Calculated properties

As1 Mo1 Na1 O6 (#29) by r²SCAN → mean Bader atomic volume of sodium 9.3 Å^3, mean Bader atomic volume of molybdenum 9.0 Å^3, mean Bader atomic volume of arsenic 7.6 Å^3, mean Bader atomic volume of oxygen 16.0 Å^3